Calculated properties

Task: estimate the binary-encounter-Bethe (BEB) theory on G0W0 levels//ωB97X-D3(BJ) result for gaseous RuI(CO)4 (name: tetracarbonyliodoruthenium) (remark: not checked against measurements).
Answer: total electron ionization cross section at 8 eV 0.0336 Å², total electron ionization cross section at 10 eV 0.742 Å², total electron ionization cross section at 12 eV 2.34 Å², total electron ionization cross section at 15 eV 4.74 Å², total electron ionization cross section at 20 eV 8.87 Å² and total electron ionization cross section at 30 eV 15.7 Å²

Q: What does binary-encounter-Bethe (BEB) theory on G0W0 levels//ωB97X-D3(BJ) give for gaseous W(NtBu)2 (name: bis(tert-butylimido)tungsten) (remark: not checked against measurements; spin-contaminated)?
A: The total electron ionization cross section at 8 eV is 0.415 Å², the total electron ionization cross section at 10 eV is 1.33 Å², the total electron ionization cross section at 12 eV is 2.90 Å², the total electron ionization cross section at 15 eV is 6.68 Å², the total electron ionization cross section at 20 eV is 14.5 Å² and the total electron ionization cross section at 30 eV is 25.1 Å².

Q: What does binary-encounter-Bethe (BEB) theory on G0W0 levels//ωB97X-D3(BJ) give for gaseous CoCp(OH2) (name: aqua(cyclopentadienyl)cobalt) (remark: not checked against measurements)?
A: The total electron ionization cross section at 8 eV is 0.529 Å², the total electron ionization cross section at 10 eV is 1.66 Å², the total electron ionization cross section at 12 eV is 2.77 Å², the total electron ionization cross section at 15 eV is 5.03 Å², the total electron ionization cross section at 20 eV is 8.88 Å² and the total electron ionization cross section at 30 eV is 14.6 Å².

Task: estimate the binary-encounter-Bethe (BEB) theory on G0W0 levels//ωB97X-D3(BJ) result for gaseous Co(NH2)(chd) (name: amido(1,3-cyclohexadiene)cobalt) (remark: not checked against measurements; a ground state's spin is unsure).
Answer: total electron ionization cross section at 8 eV 0.159 Å², total electron ionization cross section at 10 eV 0.927 Å², total electron ionization cross section at 12 eV 1.92 Å², total electron ionization cross section at 15 eV 4.14 Å², total electron ionization cross section at 20 eV 8.53 Å² and total electron ionization cross section at 30 eV 15.1 Å²

Task: estimate the binary-encounter-Bethe (BEB) theory on Hartree-Fock orbitals with an ωB97M-V threshold result for gaseous La(NH2)(NMe2)2 (name: amidobis(dimethylamido)lanthanum) (remark: not checked against measurements).
Answer: total electron ionization cross section at 8 eV 0.165 Å², total electron ionization cross section at 10 eV 0.957 Å², total electron ionization cross section at 12 eV 2.21 Å², total electron ionization cross section at 15 eV 4.56 Å², total electron ionization cross section at 20 eV 9.54 Å² and total electron ionization cross section at 30 eV 16.7 Å²

Q: What does binary-encounter-Bethe (BEB) theory on G0W0 levels//ωB97X-D3(BJ) give for gaseous BH(NMe2) (name: (dimethylamido)hydridoboron) (remark: not checked against measurements)?
A: The total electron ionization cross section at 8 eV is 0.0279 Å², the total electron ionization cross section at 10 eV is 0.315 Å², the total electron ionization cross section at 12 eV is 0.791 Å², the total electron ionization cross section at 15 eV is 1.67 Å², the total electron ionization cross section at 20 eV is 3.98 Å² and the total electron ionization cross section at 30 eV is 7.42 Å².

Q: What does binary-encounter-Bethe (BEB) theory on G0W0 levels//ωB97X-D3(BJ) give for gaseous Ni(allyl) (name: (allyl)nickel) (remark: not checked against measurements)?
A: The total electron ionization cross section at 8 eV is 0.157 Å², the total electron ionization cross section at 10 eV is 0.804 Å², the total electron ionization cross section at 12 eV is 1.58 Å², the total electron ionization cross section at 15 eV is 3.08 Å², the total electron ionization cross section at 20 eV is 5.68 Å² and the total electron ionization cross section at 30 eV is 9.37 Å².

Task: estimate the binary-encounter-Bethe (BEB) theory on G0W0 levels//ωB97X-D3(BJ) result for gaseous CH2Ph (name: benzyl radical) (remark: not checked against measurements).
Answer: total electron ionization cross section at 8 eV 0.0838 Å², total electron ionization cross section at 10 eV 0.480 Å², total electron ionization cross section at 12 eV 1.29 Å², total electron ionization cross section at 15 eV 3.10 Å², total electron ionization cross section at 20 eV 6.70 Å² and total electron ionization cross section at 30 eV 12.0 Å²

Task: estimate the binary-encounter-Bethe (BEB) theory on G0W0 levels//ωB97X-D3(BJ) result for gaseous AlH(tBu) (name: (tert-butyl)hydridoaluminium) (remark: not checked against measurements).
Answer: total electron ionization cross section at 8 eV 0.117 Å², total electron ionization cross section at 10 eV 0.629 Å², total electron ionization cross section at 12 eV 1.36 Å², total electron ionization cross section at 15 eV 3.28 Å², total electron ionization cross section at 20 eV 7.18 Å² and total electron ionization cross section at 30 eV 12.3 Å²

Task: estimate the binary-encounter-Bethe (BEB) theory on G0W0 levels//ωB97X-D3(BJ) result for gaseous Ir(thd) (name: (2,2,6,6-tetramethyl-3,5-heptanedionato)iridium) (remark: not checked against measurements).
Answer: total electron ionization cross section at 8 eV 0.857 Å², total electron ionization cross section at 10 eV 2.67 Å², total electron ionization cross section at 12 eV 4.59 Å², total electron ionization cross section at 15 eV 9.08 Å², total electron ionization cross section at 20 eV 18.2 Å² and total electron ionization cross section at 30 eV 30.9 Å²

Task: estimate the binary-encounter-Bethe (BEB) theory on G0W0 levels//ωB97X-D3(BJ) result for gaseous HfCp2F (name: bis(cyclopentadienyl)fluorohafnium) (remark: not checked against measurements).
Answer: total electron ionization cross section at 8 eV 0.617 Å², total electron ionization cross section at 10 eV 1.62 Å², total electron ionization cross section at 12 eV 3.29 Å², total electron ionization cross section at 15 eV 6.43 Å², total electron ionization cross section at 20 eV 12.6 Å² and total electron ionization cross section at 30 eV 21.5 Å²

Q: What does binary-encounter-Bethe (BEB) theory on G0W0 levels//ωB97X-D3(BJ) give for gaseous Mo(C4H6) (name: (butadiene)molybdenum) (remark: not checked against measurements; a ground state's spin is unsure)?
A: The total electron ionization cross section at 8 eV is 0.909 Å², the total electron ionization cross section at 10 eV is 2.54 Å², the total electron ionization cross section at 12 eV is 4.29 Å², the total electron ionization cross section at 15 eV is 7.08 Å², the total electron ionization cross section at 20 eV is 11.2 Å² and the total electron ionization cross section at 30 eV is 16.4 Å².